Calculated properties

Within r²SCAN on HSE06 geometries, a complex of a Ge substitutional and H at an interstitial site in Si (charge 0, spin 1/2, about C3v symmetry, nucleus: Si with 4 Si at 2.33 to 2.36 Å, 3.52 Å from the atom with the most spin, mean of 3 alike) (remark: this charge is never the stable one; probably depends on the cell's size) is found to have an integrated spin magnetization in the atom's Voronoi volume of 0.013 electrons.